{"compound": "AuAsSe", "space_group": "Pca21", "method": "r²SCAN+rVV10", "monolayer electron affinity [eV]": 3.89, "layer thickness between outermost atomic planes [Å]": 1.72, "bulk interlayer spacing [Å]": 4.04, "shortest interatomic distance between layers [Å]": 3.33}
{"compound": "LaTi0.375Ga0.625O3", "space_group": "Pnma", "system": "randomly mixed alloy", "method": "r²SCAN+U", "formation energy from the elements [eV atom⁻¹]": -3.24}
{"compound": "Cd2HgS3", "space_group": "Cmc2_1", "system": "mercury-on-cadmium antisite defect (Hg_{Cd})", "method": "DD-RSH-CAM", "remark": "further charges may be stable", "E(2+/0) - E_VBM [eV]": 0.21, "E_CBM - E(2+/0) [eV]": 1.85}
{"compound": "AlTi7N8", "space_group": "Fm-3m", "system": "neutral N vacancy, site 8c at 0.25 0.25 0.25, N-rich", "method": "r2SCAN meta-GGA", "energy of formation [eV]": 2.98}
{"compound": "AgInTeS", "space_group": "I-42d", "system": "randomly mixed alloy", "method": "HSE06 hybrid DFT", "computed band gap [eV]": 1.08}
{"compound": "β-silicon nitride", "space_group": "P6_3/m", "system": "interstitial aluminum (Al_{i}), in the growth regime where the defect forms most readily", "method": "r²SCAN with HSE06 band edges", "remark": "further charges may be stable", "E_f(q = +3, E_F = E_VBM) [eV]": -0.76, "E_f(q = +2, E_F = E_VBM) [eV]": 0.82}
{"compound": "2H-tungsten disulfide", "system": "carbon dopant on a sulfur site neighboring a carbon dopant on a sulfur site (C_{S}–C_{S})", "method": "HSE06 hybrid DFT", "E_bind (E_F at the VBM, energy cost of separating the pair) [eV]": 0.70, "E_bind (E_F at midgap, energy cost of separating the pair) [eV]": 0.65, "E_bind (E_F at the CBM, energy cost of separating the pair) [eV]": 0.33, "E_bind (neutral pair from neutral constituents, energy cost of separating the pair) [eV]": 0.70}
{"compound": "chromium antimony trisulfide", "space_group": "P2_1/m", "method": "r²SCAN+rVV10", "magnitude of the Cr spin magnetic moment with spin-orbit coupling [μB]": 2.83, "net spin magnetisation including spin-orbit coupling [μB per formula unit]": 3.00}